formula & symmetry & functional & remark & reciprocal of the direction-averaged inverse hole effective mass [m_e] \\
\hline
TaNbV₂O₁₀ & Amm2, orthorhombic & DFT (r2SCAN) & - & 1.669 \\
Rb₂HgSiSe₄ & I-42m, tetragonal & DFT (PBEsol) & doubtful & 1.262 \\